DFT results

| formula | space group | system | functional | remark | work function [eV] | experiment |
|---|---|---|---|---|---|---|
| tetragonal Ir5Rh4 | I4/mmm, no. 139 | (100) slab, 16.1 Å film | optB88-vdW | - | 4.82 | - |
| cubic MgZrRuRh | F-43m, no. 216 | (110) slab, 6.7 Å film | DFT (r2SCAN) | - | 4.32 | - |
| tetragonal MoRu4Al3 | I4/mmm, no. 139 | (100) slab, 6.4 Å film | DFT (r2SCAN) | - | 4.86 | - |
| hexagonal Sc6RhAs2 | P-62m, no. 189 | (10-10) slab, 12.7 Å film | r2SCAN+SOC | - | 2.95 | - |
| monoclinic PbSn5Te6 | C2/m, no. 12 | (010) slab, 6.7 Å film | DFT (r2SCAN) | - | 4.50 | - |
| tetragonal RuGeSi | P4/nmm, no. 129 | (001) slab, 21.5 Å film | hybrid DFT (HSE06) | - | 4.82 | - |
| rhombohedral Ag6Cu | R-3m, no. 166 | (11-20) slab, 7.1 Å film | hybrid DFT (HSE06) | - | 4.05 | - |
| trigonal MnRh3Ga2 | P-3m1, no. 164 | (11-20) slab, 4.2 Å film | HSEsol | doubtful | 4.75 | - |
| tetragonal Mo4AlS8 | I-4m2, no. 119 | (001) slab, 4.8 Å film | DFT (LDA) | - | 4.98 | - |
| cubic GaAlGe | F-43m, no. 216 | (110) slab, 4.4 Å film | DFT (LDA) | - | 4.48 | - |
| rhombohedral CoNiSn4 | R-3m, no. 166 | (11-20) slab, 8.7 Å film | hybrid DFT (HSE06) | - | 4.66 | - |
| rhombohedral Sc2SbSe | R-3m, no. 166 | (11-20) slab, 9.9 Å film | DFT (r2SCAN) | - | 3.58 | - |
| cubic IrCoGe2 | Fm-3m, no. 225 | (110) slab, 8.5 Å film | DFT-PBEsol | - | 4.77 | - |
| tetragonal CaMg5La2 | I4/mmm, no. 139 | (100) slab, 12.4 Å film | mTASK | - | 2.67 | - |
| orthorhombic W2TiVO8 | Imm2, no. 44 | (100) slab, 10.1 Å film | DFT-PBEsol | - | 4.33 | - |
| hexagonal Au3Cu | P63/mmc, no. 194 | (0001) slab, 11.7 Å film | hybrid DFT (HSE06) | - | 5.10 | - |
| LiRuO3 | R-3c | (11-20) surface, 5.1 Å film | DFT (r2SCAN) | - | 5.51 | - |
| hexagonal MgScAu2 | P63/mmc, no. 194 | (10-10) slab, 11.8 Å film | DFT-PBEsol | - | 4.00 | - |
| ZrCo2P2 | - | thin film exposing the (100) face, about 7 Å thick (on the ordered crystal's own axes), with Mn for the outermost Co | hybrid DFT (HSE06) | doubtful | 4.28 | - |
| rutile vanadium(IV) oxide | - | (110) slab, 9.6 Å film | DFT (r2SCAN) | - | 5.73 | VO2 (P21/c): work function 4.81 eV |
| monoclinic MgAg5Ga6 | C2/m, no. 12 | (010) slab, 13.2 Å film | DFT (LDA) | - | 4.63 | - |
| PtAu3 | - | (110) film, about 8 Å thick ({100} on the underlying cubic axes), with Cu for the outermost Au | DFT-PBEsol | - | 4.79 | - |
| orthorhombic NbW2Mo3 | Cmmm, no. 65 | (010) slab, 9.5 Å film | DFT (r2SCAN) | - | 3.88 | - |
| tetragonal W3GeSi5 | I4mm, no. 107 | (110) slab, 6.8 Å film | DFT (r2SCAN) | - | 4.32 | - |
| tetragonal AgCu7 | I4/mmm, no. 139 | (100) slab, 9.1 Å film | hybrid DFT (HSE06) | - | 4.22 | - |
| TaTiSi2 | R-3m | (11-20) surface, 5.4 Å film | DFT (r2SCAN) | - | 4.52 | - |
| monoclinic Y2Hf2N3 | C2/m, no. 12 | (010) slab, 8.4 Å film | hybrid DFT (HSE06) | - | 2.92 | - |
| monoclinic Zr2Nb2C3 | C2/m, no. 12 | (001) slab, 16.0 Å film | MS-PBEl | - | 3.44 | - |
| CaMgSbI | - | Ca-site Ag in a sheet, 1 in 8 | DFT-PBEsol | doubtful | 5.92 | - |
| cubic Mn3Co | Fm-3m, no. 225 | (110) slab, 6.0 Å film | r2SCAN+rVV10 | - | 4.34 | - |
| triclinic Ag8Cu | P-1, no. 2 | (100) slab, 9.4 Å film | r2SCAN+SOC | - | 4.14 | - |
| tetragonal Pd4Cu5 | I4/mmm, no. 139 | (110) slab, 17.0 Å film | BEEF-vdW | - | 5.00 | - |